Compound & Space group & Case & lab value & Theory & Remark & Result \\
\hline
CoCuAl & No. 216 & - & - & PBEsol & - & V/N 13.7 Å3/atom \\
Mg$_{3}$ZnO$_{4}$ & No. 12 & (010) slab, slab thickness = 4.5 Å & - & PBEsol+D3(BJ) & doubtful: it includes the strain energy of another functional's geometry & surface energy 2.95 J/m^2 \\
B2 FeRh & No. 221 & - & saturation moment per atom = 1.85 μB (CsCl-type, polycrystal, 52.0 at.% Rh; high-temperature ferromagnetic phase, extrapolated to 0 K, magnetization) & PBE & - & net magnetic moment μ 2.10 μB per atom \\
zinc-blende SiGe & - & (110) slab, hydrogen-terminated film, 9.8 Å thick & - & HSE06 & - & theoretical E$_{g}$ (direct) 1.726 eV \\